Simulation summary

Within DFT (r2SCAN), tetragonal NdYSc2O6 (I-4m2) (remark: 4f moments left out) is found to have a net spin moment of 0.00 μB/atom.
tetragonal MgCdSi2As4 (I-4) was studied in hybrid DFT (HSE06), where its computed bandgap equals 1.89 eV.